First-principles data

* CaLa3Au2Si2 (P1): r2SCAN+rVV10 (remark: doubtful: it includes the strain energy of another functional's geometry) enthalpy of formation -0.77 eV atom⁻¹
* Cd4 Cu2 La3 (C2/m): PET-MAD-S 1.6 (machine-learned potential) enthalpy of formation -0.29 eV atom⁻¹
* As$_{4}$S$_{3}$ (tetraarsenic trisulfide) (R$\bar{3}$m): r2SCAN+D3(BJ) enthalpy of formation -0.09 eV atom⁻¹
* RhCo5 (P-62m): PBEsol enthalpy of formation 0.03 eV atom⁻¹
* Cd6 Pb2 S7 Se1 (P3m1): r²SCAN enthalpy of formation -0.69 eV atom⁻¹
* Pt2 Sn3 (P2$_{1}$/m): PBEsol enthalpy of formation -0.46 eV atom⁻¹
* Sc4AsTe4 (I4/m): PBEsol enthalpy of formation -1.21 eV atom⁻¹
* As1 Cd1 Sb1 Sn1 (Cc): r²SCAN enthalpy of formation -0.13 eV atom⁻¹
* C16H24Cl4CuN2 (C2): LDA (remark: doubtful: it includes the strain energy of another functional's geometry) enthalpy of formation -0.34 eV atom⁻¹
* In1 Sb1 Se2 (P4/mmm): optPBE-vdW enthalpy of formation -0.28 eV atom⁻¹
* Cl5 La2 O2 (Cmmm): r²SCAN enthalpy of formation -1.87 eV atom⁻¹
* Bi1 Cu1 S1 (P1): PBEsol+SOC (remark: doubtful: it includes the strain energy of another functional's geometry) enthalpy of formation -0.12 eV atom⁻¹
* Ge1 Ni3 S4 (Pc): PBEsol enthalpy of formation -0.39 eV atom⁻¹
* Ni7 Pd1 Pt4 (P$\bar{1}$): BEEF-vdW (remark: doubtful: it includes the strain energy of another functional's geometry) enthalpy of formation 0.00 eV atom⁻¹
* ordered TaW$_{0.25}$Mo$_{0.75}$ (C2/m): MACE-MPA-0 (machine-learned potential) enthalpy of formation -0.17 eV atom⁻¹
* Au1 Pd9 Sn2 (P4/mmm): r²SCAN enthalpy of formation -0.35 eV atom⁻¹
* As1 Cs2 Sb1 Sr2 (P4mm): PBEsol enthalpy of formation -0.80 eV atom⁻¹
* P1 Sb2 Te3 (Cm): rVV10 enthalpy of formation 0.03 eV atom⁻¹
* Ba4 I1 Sb1 Te2 (I4/mmm): HSE06 (remark: doubtful: it includes the strain energy of another functional's geometry) enthalpy of formation -1.83 eV atom⁻¹
* C14H10Bi4 (P-1): r2SCAN+D3(BJ) enthalpy of formation 0.18 eV atom⁻¹
* Al4 As5 Bi1 In2 (P3m1): r2SCAN+D3(BJ) (remark: doubtful: it includes the strain energy of another functional's geometry) enthalpy of formation -0.37 eV atom⁻¹
* Co2 Y3 Zn1 (P4/mmm): GAM enthalpy of formation -0.03 eV atom⁻¹
* Ge1 Ru3 (Pm$\bar{3}$m): r²SCAN enthalpy of formation 0.22 eV atom⁻¹
* Co1 Mn1 (Pnma): MACE-MPA-0 (machine-learned potential) enthalpy of formation 0.00 eV atom⁻¹